Calculated properties

Within ωB97M-V/SMD//B3LYP-D4, acid hydrolysis of the Si-O bond of Si(CF₃)(OH)₂-OSiH₃ by H₃O⁺ in water (cluster model of a low-k film or silane monolayer) (3 further explicit waters, etchant at 1 mol/L, associative path) (remark: this method missed its lab check; the change with temperature is unreliable; probably too high, as the hydronium must stay beside the bond) is found to have a Δ‡G at 80 °C (greatest increase from the reactants or any preceding local minimum) of 94.0 kJ mol⁻¹, a log10(k_Eyring/s⁻¹) per bond at 80 °C with 1 mol/L etchant of -1.0, a Δ‡G at 160 °C (greatest increase from the reactants or any preceding local minimum) of 110.5 kJ mol⁻¹ and a log10(k_Eyring/s⁻¹) per bond at 160 °C with 1 mol/L etchant of -0.4.

La on Al's site next to Zr on Al's site in alpha-Al2O3 [R-3c] (in its lowest form at each charge) was studied in DFT-HSE06 (remark: the supercell may bias an open shell's anisotropy; not checked against measurements), where its strain derivative of the formation energy in charge state 0 under tensile biaxial strain in the (001) plane equals -1005 meV/% and its strain derivative of the defect formation energy under uniaxial tension along [100], charge state 0 equals -352 meV/%.